Computed values

tetragonal BaCaSn2O6 (P4/mmm, No. 123), (001) in-plane biaxial strain of -1.6%
functional: MACE-MPA-0 (machine-learned potential)
energy difference ΔE with respect to the unstrained lattice: 7.220 meV atom⁻¹
⟨σ_∥⟩ (tension positive): -5.342 GPa

Hf4SeS3Te4, sheet, +2% biaxial strain in its plane
functional: MACE-MPA-0 (machine-learned potential)
energy difference ΔE with respect to the unstrained lattice: 6.304 meV atom⁻¹
average in-plane stress (tensile positive): 1.146 N/m

monoclinic Y2Sc2AlInN6 (P2/m, No. 10), (001) in-plane biaxial strain of -4.5%
functional: DFT-PBEsol
energy difference ΔE with respect to the unstrained lattice: 73.58 meV atom⁻¹
⟨σ_∥⟩ (tension positive): -22.95 GPa

monoclinic Pb6S3SeTe2 (C2/m, No. 12), uniaxial strain ε = +1.6% along [100]
functional: PET-OMAD-S (machine-learned potential)
energy difference ΔE with respect to the unstrained lattice: 0.692 meV atom⁻¹
uniaxial stress (+ tensile, − compressive): 0.531 GPa

orthorhombic ScCuSTe (Pmm2, No. 25), uniaxially strained by -3% along [001], zero transverse strain
functional: DFT-PBEsol
energy difference ΔE with respect to the unstrained lattice: 5.208 meV atom⁻¹
uniaxial stress (+ tensile, − compressive): -2.660 GPa

cubic SrNbO3, uniaxial strain ε = +2% along [001]
functional: PET-OMat-S (machine-learned potential)
energy difference ΔE with respect to the unstrained lattice: 4.372 meV atom⁻¹
uniaxial stress (+ tensile, − compressive): 5.027 GPa

cubic zinc monosulfide, (111) in-plane biaxial strain of +2%
functional: DFT-PBEsol
energy difference ΔE with respect to the unstrained lattice: 7.020 meV atom⁻¹

tetragonal W5Co3Pt2 (P4/mmm, No. 123), under +3% shear between [001] and [100]
functional: PET-OMat-S (machine-learned potential)
energy difference ΔE with respect to the unstrained lattice: 6.432 meV atom⁻¹
shear stress τ: 4.858 GPa

WSeTe, sheet, +0.75% uniaxial strain along a shortest lattice vector
functional: DFT-PBEsol
energy difference ΔE with respect to the unstrained lattice: 0.590 meV atom⁻¹
uniaxial membrane stress (negative in compression): 0.799 N/m

orthorhombic ordered Ta1.5Nb0.5O5 (Amm2, No. 38), (001) in-plane biaxial strain of +0.8%
functional: DFT-PBEsol
energy difference ΔE with respect to the unstrained lattice: 0.937 meV atom⁻¹
⟨σ_∥⟩ (tension positive): 1.308 GPa

ferruccite (sodium borofluoride), (001) in-plane biaxial strain of +2%
functional: DFT (LDA)
energy difference ΔE with respect to the unstrained lattice: 2.669 meV atom⁻¹
⟨σ_∥⟩ (tension positive): 1.881 GPa

GaAlAsSb (P3m1), +3.6% uniaxial strain along [1-100]
functional: DFT (r2SCAN)
energy difference ΔE with respect to the unstrained lattice: 9.497 meV atom⁻¹
uniaxial stress (+ tensile, − compressive): 3.275 GPa

stannite Cu2MnSnS4 (I-42m), +1.5% biaxial strain in the (100) plane, other dimensions held
functional: PET-OMat-S (machine-learned potential)
energy difference ΔE with respect to the unstrained lattice: 3.920 meV atom⁻¹
⟨σ_∥⟩ (tension positive): 1.974 GPa

tetragonal Ba2TiSnO6 (P4/mmm, No. 123), (001) in-plane biaxial strain of +1%
functional: PET-OMat-S (machine-learned potential)
energy difference ΔE with respect to the unstrained lattice: 2.373 meV atom⁻¹
⟨σ_∥⟩ (tension positive): 2.683 GPa

HfTiN2 (P4/mmm), +4.5% shear strain between [110] and [001]
functional: SevenNet-0 (machine-learned potential)
energy difference ΔE with respect to the unstrained lattice: 5.425 meV atom⁻¹
shear stress τ: 3.637 GPa

low quartz (silicon(IV) oxide), biaxially strained by +1% in the (0001) plane, cell otherwise fixed
functional: non-SCC DFTB (tight binding)
energy difference ΔE with respect to the unstrained lattice: 0.573 meV atom⁻¹
⟨σ_∥⟩ (tension positive): 0.732 GPa

HfSnO4 (Cmmm), -0.5% uniaxial strain along [010]
functional: PET-MAD-S 1.6 (machine-learned potential)
energy difference ΔE with respect to the unstrained lattice: 0.401 meV atom⁻¹
uniaxial stress (+ tensile, − compressive): -2.080 GPa

orthorhombic TiSi2O6 (C222, No. 21), uniaxial strain ε = -2% along [100]
functional: rigid-ion Morse (force field)
energy difference ΔE with respect to the unstrained lattice: 2.188 meV atom⁻¹
uniaxial stress (+ tensile, − compressive): -2.242 GPa

tetragonal ordered Ni3Ge0.5Si0.5 (P4/mmm, No. 123), uniaxial strain ε = -2% along [001]
functional: PET-OMat-S (machine-learned potential)
energy difference ΔE with respect to the unstrained lattice: 2.550 meV atom⁻¹
uniaxial stress (+ tensile, − compressive): -3.655 GPa

tetragonal Cs4NaLiSb2Cl12 (I4/mmm, No. 139), uniaxial strain ε = -2% along [001]
functional: DFT-PBEsol
energy difference ΔE with respect to the unstrained lattice: 2.125 meV atom⁻¹
uniaxial stress (+ tensile, − compressive): -1.164 GPa

hexagonal Ta2NbN3 (P-6, No. 174), (10-10) in-plane biaxial strain of +1%
functional: DFT-PBE
energy difference ΔE with respect to the unstrained lattice: 4.272 meV atom⁻¹
⟨σ_∥⟩ (tension positive): 5.850 GPa

In2PAs (F-43m), -2.4% biaxial strain in the (001) plane
functional: DFT-PBEsol
energy difference ΔE with respect to the unstrained lattice: 8.824 meV atom⁻¹
⟨σ_∥⟩ (tension positive): -2.126 GPa

NbWReS6, two-dimensional crystal, biaxial strain ε_∥ = +1.2%
functional: DFT-PBE
energy difference ΔE with respect to the unstrained lattice: 3.993 meV atom⁻¹
average in-plane stress (tensile positive): 1.876 N/m

orthorhombic ordered Si0.5Sn0.5 (Imm2, No. 44), (001) in-plane biaxial strain of +2.4%
functional: MACE-MPA-0+D3(BJ) (machine-learned potential)
energy difference ΔE with respect to the unstrained lattice: 6.133 meV atom⁻¹
⟨σ_∥⟩ (tension positive): 1.494 GPa

rhombohedral Zn2SnSiO6 (R3, No. 146), (0001) in-plane biaxial strain of +2%
functional: MACE-MPA-0+D3(BJ) (machine-learned potential)
energy difference ΔE with respect to the unstrained lattice: 10.21 meV atom⁻¹
⟨σ_∥⟩ (tension positive): 7.713 GPa

orthorhombic WFe (Cmmm, No. 65), uniaxial strain ε = -2% along [001]
functional: EAM (force field)
energy difference ΔE with respect to the unstrained lattice: 4.623 meV atom⁻¹
uniaxial stress (+ tensile, − compressive): -5.293 GPa

orthorhombic YSc2Ga2N5 (Imm2, No. 44), uniaxial strain ε = -1.6% along [001]
functional: PET-OMAD-S+D3(BJ) (machine-learned potential)
energy difference ΔE with respect to the unstrained lattice: 3.105 meV atom⁻¹
uniaxial stress (+ tensile, − compressive): -5.753 GPa

monoclinic Ti3IrSi4 (Pm, No. 6), biaxially strained by +1.6% in the (001) plane, cell otherwise fixed
functional: PET-OMat-S (machine-learned potential)
energy difference ΔE with respect to the unstrained lattice: 8.198 meV atom⁻¹
⟨σ_∥⟩ (tension positive): 5.443 GPa

zinc-blende ZnSe (F-43m), +3% biaxial strain in the (001) plane
functional: DFT-PBE
energy difference ΔE with respect to the unstrained lattice: 8.899 meV atom⁻¹
⟨σ_∥⟩ (tension positive): 1.859 GPa

cubic CoCuAl (F-43m, No. 216), biaxially strained by +1.5% in the (111) plane, cell otherwise fixed
functional: MACE-MPA-0 (machine-learned potential)
energy difference ΔE with respect to the unstrained lattice: 3.940 meV atom⁻¹
⟨σ_∥⟩ (tension positive): 2.872 GPa

orthorhombic ordered Ge0.8Si0.2 (Imma, No. 74), biaxially strained by -3% in the (010) plane, cell otherwise fixed
functional: DFT-PBE
energy difference ΔE with respect to the unstrained lattice: 23.50 meV atom⁻¹
⟨σ_∥⟩ (tension positive): -5.751 GPa

Pd2Co3 (R-3m), +1.6% biaxial strain in the (001) plane, other dimensions held
functional: PET-OMat-S (machine-learned potential)
energy difference ΔE with respect to the unstrained lattice: 8.556 meV atom⁻¹
⟨σ_∥⟩ (tension positive): 6.391 GPa